DFT results

[PBEsol] AlCr2B2 MAB phase, Zn-on-Al substitution (ZnAl), 1/5 substitution: electronic DOS in a window of about ±0.4 eV centered on the Fermi energy = 0.591 states/eV per atom
[HSE06@PBE] In2SeS (Pm), free-standing 2D crystal, 2 ML: electron affinity χ = 4.34 eV
[PBEsol] silica (P1), Ag-on-Si substitution (AgSi) (site 4 of 4), 1/8 substitution: total spin magnetic moment of the cell = 1 Bohr magnetons, maximum local spin moment = 0.214 Bohr magnetons
[PBE] AlGa5AsSb5 (Cm), Sn-on-Ga substitution (SnGa) (site 4 of 5), Sn doping level: 6.67%: a-axis length = 16.13 Å, unit-cell parameter b = 4.391 Å, c-axis lattice parameter = 10.39 Å, average of the 4 shortest interatomic distances from the doping site = 2.815 Å, volumetric strain based on volume per atom = 1.843 %